Calculated properties

We ran HSE06 on a sheet of TaGaOCl4 in C2 (3 layers) and found that its mean electron mass is 0.72 electron masses.
We ran PBEsol on Fr3Cu3Sb2 in R-3m and found that its mean electron mass is 0.31 electron masses.
We ran mTASK on PdTl₂Cl₆ in Fm3̄m, no. 225 and found that its mean electron mass is 1.10 electron masses.
We ran AM05 on a sheet of ZrF4 in Ccce (3 layers) and found that its mean electron mass is 2.10 electron masses.
When CdZn₃Te₄ in Pmm2, no. 25 is calculated with HSE06, the mean electron mass is 0.11 electron masses.
We ran PBEsol+D3(BJ) on NaAgC2 in P4/mmm and found that its mean electron mass is 0.37 electron masses.
We ran r2SCAN on Sr₂SiF₈ in C2/m, no. 12 and found that its mean electron mass is 0.57 electron masses.
When a sheet of ZrS2 in R-3m (4 layers) is calculated with r2SCAN+D3(BJ), the mean electron mass is 0.49 electron masses.
When Cu₄SiGeSe₆ in Cm, no. 8 is calculated with AK13, the mean electron mass is 0.19 electron masses.
When a freestanding sheet of TiP₂S₆ in R3, no. 146 (layer count 2) is calculated with HSE06+D3, the mean electron mass is 1.92 electron masses.
We ran PBEsol on Li₄SnSiS₆ in P1, no. 1 and found that its mean electron mass is 0.53 electron masses.
We ran BLYP+D3 on a freestanding sheet of kermesite (antimony oxysulfide) in P1̄, no. 2 (1-layer) and found that its mean electron mass is 0.81 electron masses.